DFT results

Zr4ZnC2Bi in #187 / MACE-MPA-0 (machine-learned potential) / lowest optical phonon at the zone centre (negative if imaginary): 49.47 cm⁻¹
In4AlP2As3 in R3m / MACE-MPA-0 (machine-learned potential) / lowest optical phonon at the zone centre (negative if imaginary): 33.68 cm⁻¹
CSe2 in #136 / r²SCAN+D3(BJ) / lowest optical phonon at the zone centre (negative if imaginary): 31.16 cm⁻¹
Ni2Co3 in #139 / PET-OMat-S (machine-learned potential) / lowest optical phonon at the zone centre (negative if imaginary): 129.4 cm⁻¹
V8CrMn in #12 / DFT-PBEsol / lowest optical phonon at the zone centre (negative if imaginary): 135.1 cm⁻¹
Co2RhNi2Al5 in #38 / PET-OMat-S (machine-learned potential) / lowest optical phonon at the zone centre (negative if imaginary): 59.04 cm⁻¹
NbVPt14 in P-1 / SevenNet-0 (machine-learned potential) / lowest optical phonon at the zone centre (negative if imaginary): 48.14 cm⁻¹
MgHgTe2 in #31 / PET-OMAD-S (machine-learned potential) / lowest optical phonon at the zone centre (negative if imaginary): 10.06 cm⁻¹
FeMg6Ge2 in #189 / DFT-PBEsol / lowest optical phonon at the zone centre (negative if imaginary): 54.85 cm⁻¹
SrAuCu4 in #187 / PET-OMat-S (machine-learned potential) / lowest optical phonon at the zone centre (negative if imaginary): 64.72 cm⁻¹
MgCo2 in #227 / MACE-MPA-0 (machine-learned potential) / lowest optical phonon at the zone centre (negative if imaginary): 118.6 cm⁻¹
TiSnSe4O12 in #2 / MACE-MPA-0 (machine-learned potential) / lowest optical phonon at the zone centre (negative if imaginary): 31.75 cm⁻¹